| Compound | Symmetry | Case | Method | Remark | Work function [eV] | expt. |
|---|---|---|---|---|---|---|
| ReSTe | F-43m | (001) surface, 15.3 Å film | HSE06 | - | 4.85 | - |
| Cd | - | (001)-oriented slab, approximately 11 Å thick, with Ag on the outermost Cd sites | optB86b-vdW | - | 4.15 | - |
| ordered Ni₂Ge₀.₅Si₀.₅ | Pmn2₁ | (100) surface plane, film 5.6 angstroms in thickness | r2SCAN+SOC | - | 4.88 | - |
| PdSi | - | (100)-oriented slab, approximately 11 Å thick, with Al on the outermost Si sites | PBEsol | - | 4.29 | - |
| Hf₂VRh | P4/mmm | (110) surface plane, film 4.5 angstroms in thickness | PBE | - | 3.94 | - |
| NiAs-type MoN | - | (101̄0) surface plane, film 7.5 angstroms in thickness | PBE | - | 3.71 | MoN (phase not stated): work function = 5.33 eV (capacitor top electrode material) |
| Hf3TiC2N2 | P4mm | (110) surface, 6.8 Å film | PBE | - | 3.05 | - |
| HfSeTe | P3m1 | free-standing 2D crystal, 4-layer slab | r2SCAN | doubtful | 4.81 | - |
| ordered NiGe₀.₅Si₀.₅ | P2₁ | (100) surface plane, film 18.2 angstroms in thickness | PBE | - | 4.54 | - |
| IrCo2Al | Immm | (010) surface, 6.1 Å film | PBEsol | - | 4.98 | - |
| beta-MoSi₂ | - | (0001) surface plane, film 11.0 angstroms in thickness | PW91 | - | 4.21 | MoSi2 (I4/mmm): work function = 4.5 eV |
| FeSb2 | Pnnm | (010) surface, 13.0 Å film | PBE | - | 4.69 | - |